DFT results

Crystal & Space group & System & Functional & Result \\
\hline
Mn5Si3-type Y₅Si₃ & - & substitutional Pd impurity at the Y site (Pd(Y)) (15-fold site), 1 in every 20 substituted & MACE-MPA-0 (machine-learned potential) & substitution energy 1.0 eV \\
La₄PtPd₃ & #25 & - & r²SCAN & density of states within about 0.4 eV of the Fermi level 0.748 states/eV per atom \\
Y₂FePt₃Si₄ & #21 & - & r²SCAN & lattice constant a 5.747 Å; lattice constant b 5.751 Å; lattice constant c 9.993 Å \\
PtIn4 & P4/nbm & - & GGA-PBEsol & volume 23 Å³ per atom \\